ScAlN$_{2}$ (space group P4/mmm) by DFT-PBE (remark: without LO-TO splitting) -> highest Γ-point phonon frequency 615 1/cm
PbRu$_{2}$SnO$_{6}$ (space group P4/mmm), at p = 8 GPa by DFT-PBEsol -> atomic volume 12 Å^3/atom
Cr (space group Im$\bar{3}$m) by DFT-r2SCAN -> DOS near E$_{F}$ (about ±0.2 eV) 0.614 states/eV per atom, average v$_{F}$ 5.707 10⁵ m/s, Hill-averaged shear modulus G$_{H}$ 132.3 GPa, Hill Young's modulus E$_{H}$ 343.7 GPa, elastic constant C$_{11}$ 555.0 GPa, elastic constant C$_{12}$ 150.0 GPa; vs experiment: shear modulus 115 GPa (bcc, polycrystal), Young's modulus 289 GPa (293 K), C11 350 GPa (bcc, single crystal, 298 K), C12 67.8 GPa (bcc, single crystal, 298 K, adiabatic)
In$_{7}$AlN$_{8}$ (space group Pm), (001) plane strained biaxially by -1% by GFN1-xTB (tight binding) -> strain energy 1.468 meV atom⁻¹, avg. in-plane stress (+ = tension) -1.424 GPa
Ba$_{3}$ZrTi$_{2}$O$_{9}$ (space group P4/mmm), (001) plane strained biaxially by -2.4% by DFT-PBEsol -> m$_{e}$* 0.60 m_e
LaTaO$_{4}$ (space group P2/c), uniaxially strained by -1% along [001] by WC -> m$_{e}$* 1.52 m_e
ScBN$_{2}$ (space group P$\bar{3}$m1) by rSCAN -> calculated VBM–CBM gap 0.0 eV
TaRuO4 (space group P21/c), +3.6% uniaxial strain along [001] by DFT-PBEsol -> maximum distance from Ta to its first-shell neighbors 2.034 Å, mean lateral strain ε$_{lat}$ -1.313 %